Calculated properties

[r²SCAN] zinc-blende InP [F-43m], pair made of the H interstitial and a N dopant on a P site, q = +1, C3v: bond length H-N (at the defect, 64-site cell, one k-point) = 1.027 Å, net spin moment = 0 μB
[HSE06 at r2SCAN's lattice] BN [F-43m], pair made of the H interstitial and a B vacancy defect, charge -1, C1 symmetry, nearly C3v: bond length H-N (at the defect) = 1.040 Å, distance H···N (to the nearest acceptor that the defect's H faces) = 1.926 Å